First-principles data

[r²SCAN on HSE06 geometries] diamond cubic Si in Fd-3m, Bi on Si's site, charge 0, spin 1/2, about Td symmetry, nucleus: Si with 4 Si at 2.36 Å, 3.86 Å from the atom with the most spin, mean of 12 alike (remark: the cell is far too small for this state; the isotropic part lacks core polarization): isotropic ²⁹Si hyperfine coupling a = -0.65 MHz, axial ²⁹Si hyperfine coupling b (A∥ = a + 2b) = -0.69 MHz
[DD-PBE0 on HSE06 geometries] 4H-silicon carbide in No. 186, Tc atom occupying a Si lattice site (Tc_Si), 4H polytype, charge 0, spin 1/2, on the quasi-cubic site of Si, about C1 symmetry, nucleus: Si with 4 C at 1.88 to 1.90 Å, 3.02 Å from the atom with the most spin (remark: the isotropic part lacks core polarization): isotropic ²⁹Si hyperfine coupling a = -50.3 MHz, axial ²⁹Si hyperfine coupling b (A∥ = a + 2b) = -3.55 MHz